Calculations on germanium-site arsenic (As_Ge) in PdNiGe (P4/nmm) (1 in 8) with WC (remark: doubtful: it includes the strain energy of another functional's geometry) yield a substitution energy of 0.57 eV.

With vdW-DF, we obtain for silicon-site rhenium (Re_Si) (site 1 of 2) in alpha-silicon nitride (1 in 12) (remark: doubtful: it includes the strain energy of another functional's geometry) a substitution energy of 5.03 eV.

With GGA-PBEsol, we obtain for carbon-site arsenic (As_C) in B₆C (R3̄m) (1 in 8) a substitution energy of -0.16 eV.

With PBEsol+D3(BJ), we obtain for indium-site lithium (Li_In) in InSiTe₃ (P3̄1m) (1 in 6) (remark: doubtful: it includes the strain energy of another functional's geometry) a substitution energy of -0.05 eV.

With GGA-PBEsol, we obtain for cadmium-site aluminum (Al_Cd) (site 2 of 2) in Ba₂Cd₂As₃ (C2/m) (1 in 12) a substitution energy of 0.03 eV.

With HSE06 hybrid DFT, we obtain for indium-site cadmium (Cd_In) (site 4 of 5) in In₅Ga₂As₇ (Cm) (1 in 15) (remark: doubtful: it includes the strain energy of another functional's geometry) a substitution energy of 1.10 eV.

Calculations on tungsten-site platinum (Pt_W) in C40 tungsten disilicide (1 in 9) with r2SCAN meta-GGA yield a substitution energy of 2.21 eV.

With r2SCAN meta-GGA, we obtain for gallium-site germanium (Ge_Ga) (site 3 of 4) in ordered GaP₀.₅As₀.₅ (P1) (under +2% of biaxial strain in the (010) plane ({110} on the underlying cubic axes), 1 in 16) (remark: doubtful) a substitution energy of 1.81 eV.

With GGA-PBEsol, we obtain for cadmium-site bismuth (Bi_Cd) in AgCd₂AlO₄ (I4̄2m) (1 in 8) a substitution energy of 0.34 eV.

Calculations on aluminum-site tin (Sn_Al) (9-fold site) in La₃NiAl₅ (P31m) (1 in 15) with HSE06 hybrid DFT (remark: doubtful: it includes the strain energy of another functional's geometry) yield a substitution energy of -0.69 eV.

Calculations on selenium-site chlorine (Cl_Se) (next to 1 Mg, 3 Pb and 2 Sn) in MgPb₂SnSe₄ (P1̄) (1 in 16) with PET-OMat-S (machine-learned potential) yield a substitution energy of -0.70 eV.

With DFT-LDA, we obtain for tellurium-site molybdenum (Mo_Te) (site 1 of 3) in alpha-arsenic(III) telluride (1 in 18) (remark: doubtful: it includes the strain energy of another functional's geometry) a substitution energy of 2.25 eV.